Calculated properties

Crystal, Symmetry, System, Theory, Remark, Young's modulus E in the linear elastic regime [GPa]
LiNbO3, R3c, "LiNbO3-type structure, in tension along [2-1-10], other stresses relaxed", DFT (r2SCAN), -, 176
LiTaO3, R3c, "LiNbO3-type structure, in tension along [2-1-13], other stresses relaxed", DFT (r2SCAN), -, 243
W, Im-3m, "in tension along [110], other stresses relaxed", DFT (r2SCAN), -, 417
Ga₂O₃, "C2/m, monoclinic", "β-Ga₂O₃ prototype, setting b < c < a, β = 104°, tensile axis ∥ [100], other σij = 0", DFT (r2SCAN), -, 166
Cu, "Fm3̄m, cubic", "compression ∥ [111], all other σij = 0", DFT (r2SCAN), -, 232
TiN, "Fm3̄m, cubic", under [100] uniaxial tensile stress, DFT (r2SCAN), -, 585
SiC, "F4̄3m, cubic", under [100] uniaxial tensile stress, DFT (r2SCAN), -, 350
SiO₂, "P3₁21, trigonal", "α-quartz phase, tensile loading in the [101̄1̄] direction, remaining stresses relaxed to zero", DFT (r2SCAN), "the indices depend on the axes' setting, which may be turned 180° about c from the usual one", 126
Ge, Fd-3m, "in compression along [111], other stresses relaxed", DFT (r2SCAN), -, 152
MoSi₂, "I4/mmm, tetragonal", "C11b structure, uniaxial tension along [111], all other stress components relaxed", DFT (r2SCAN), -, 500
Au, "Fm3̄m, cubic", under [100] uniaxial tensile stress, DFT (r2SCAN), -, 29.4
CoSi₂, "Fm3̄m, cubic", "cubic fluorite phase, [221] tensile loading, zero lateral and shear stresses", DFT (r2SCAN), -, 242